Simulation summary

WC run on rhombohedral C3Si5 (R3m) finished: average DOS within approximately ±0.2 eV of the Fermi level = 0.188 states/eV per atom
LDA run on tetragonal gallium(III) antimonide (GaSb) (I-4m2) finished: average DOS within approximately ±0.2 eV of the Fermi level = 0.390 states/eV per atom, average v_F = 12.08 10⁵ m/s
PBEsol run on (111) L12 CdPt3 surface, d_slab = 9.2 Å finished: average DOS within approximately ±0.2 eV of the Fermi level = 0.977 states/eV per atom
PBE run on rhombohedral Bi (R-3m), (11-20) surface, 11.5 Å film (remark: doubtful) finished: average DOS within approximately ±0.2 eV of the Fermi level = 0.126 states/eV per atom
PBE run on cubic Mg2ZnPd (Fm-3m) finished: average DOS within approximately ±0.2 eV of the Fermi level = 0.306 states/eV per atom, average v_F = 11.12 10⁵ m/s
PBE run on (010) orthorhombic Ti3MoN2 surface (Imm2), d_slab = 4.2 Å finished: average DOS within approximately ±0.2 eV of the Fermi level = 0.970 states/eV per atom
PBEsol run on titanium mononitride (TiN), (001) surface plane, d_slab = 10.5 Å finished: average DOS within approximately ±0.2 eV of the Fermi level = 0.413 states/eV per atom
PBEsol run on (110) tetragonal LaNiSi surface (I41md), d_slab = 7.3 Å finished: average DOS within approximately ±0.2 eV of the Fermi level = 0.667 states/eV per atom